CaRu2B2 in I4/mmm by r2SCAN meta-GGA => crystal density 5.65 g/cm³, formation energy with respect to competing phases -19 meV atom⁻¹, cohesion energy 5.83 eV atom⁻¹, total DOS at the Fermi energy 0.36 per eV per atom
MnBe2 in P63/mmc, (20-21) surface by r2SCAN meta-GGA => work function Φ 4.6 eV
Ge$_2$SiO$_6$ in No. 72 by QSGW => QSGW direct band gap 9.32 eV
HgGa4As4S in Cm by HSE06 hybrid DFT => calculated E$_g$ (direct) 1.19 eV, calculated E$_{gap}$ with SO coupling 1.11 eV
full-Heusler GaFeCo$_2$, double counting: fixed, kelvin: 600, wavelength: 633 by r2SCAN+DMFT at 600 K with a fixed double counting, paramagnetic, from the conductivity under 0.5 eV => DMFT plasma frequency from the optical conductivity below 0.5 eV 3.37 eV
GaSe$_2$ in No. 2 by DD-RSH-CAM with spin-orbit coupling => calculated DD-RSH-CAM minimum direct gap minus fundamental gap 0.01 eV
Al$_2$CuLiS$_4$ in No. 82 by r2SCAN meta-GGA => energy cost of the most favourable interchange of two atoms of different species -0.01 eV
MoTa$_{18}$Ge$_{11}$ in No. 5 by r2SCAN meta-GGA => crystal density 13.82 g/cm³, formation energy with respect to competing phases 145 meV atom⁻¹, cohesion energy 6.65 eV atom⁻¹, total DOS at the Fermi energy 0.42 per eV per atom